First-principles data

With r2SCAN, we obtain for the Sr-Pd-Tl compound Sr2Pd2Tl in #71 a volume per atom of 26 A^3/atom.
With r2SCAN+rVV10, we obtain for Cl1 Cs2 I1 in #139 a ρ of 4.32 g/cm^3, a decomposition energy (negative if stable) of 51 meV/atom and an energy of cohesion of 3.10 eV/atom.
Calculations on Li5AlSe4 (lithium aluminum selenide) in #11 with r2SCAN yield a magnetization M of 0.0 μB per atom.
With r2SCAN, we obtain for Nd2NiGe3 (neodymium nickel germanide) in #44 (remark: 4f levels left out) a theoretical VBM–CBM gap of 0.0 eV.
Calculations on ZnGa2I4 (zinc gallium iodide) in #4 with r2SCAN+rVV10 yield a heat of formation of -0.4 eV/atom.
Calculations on the (111) surface of Sr3Y5Pt8 in Pm-3m with r2SCAN yield a specific surface energy of 1.0 J/m^2.
Calculations on CIPS (CuInP2S6) in Cc with r2SCAN yield a heat of formation of -0.4 eV/atom.
Calculations on Li3 Mg2 Sb1 Te2 in #160 with r2SCAN yield a heat of formation of -1.0 eV/atom.